DFT results

When MnCp2 adsorbed on α-cristobalite SiO2(101) with 4.9 single silanols per nm² (adsorbed without dissociation, 0.61/nm²) is calculated with r2SCAN+rVV10, the closest bonding distance of adsorbate Mn to surface O is 2.61 Å, the largest change in manganese-carbon bond length on adsorption is 0.140 Å and the largest change in C-C bond length on adsorption is -0.012 Å.